First-principles data

When MnTaNbO6 in P2_12_12 is calculated with HSE06, on the structure from r2SCAN+U, the optical permittivity ε_opt is 4.62.
We ran r2SCANh on ZnGaAlSiAs4 in I-4 and found that its calculated electronic band gap is 2.04 eV.
When Ba6SrCa2Al6O18 in R-3m is calculated with DFT-HSE06, the calculated direct band gap is 5.34 eV.
When TaRuSi in Pnma is calculated with optB86b-vdW, the atomic volume is 14.7 Å^3/atom.